DFT results

r²SCAN + Landauer transport gives N at the Σ5 (210)[001] symmetric tilt boundary in body-centred cubic Mo (interstitial solute, 1.13×10¹⁴ atoms/cm²) (remark: this method missed its lab check on pure metals' clean boundaries; may not be converged) an additional specific resistance due to the solute of 0.047 fΩ m², a resistance-area product of 0.993 fΩ m², an average probability of electron reflection of 54.6 % and a specific Landauer conductance (per unit area) of 0.5501 ×10¹⁵ S/m².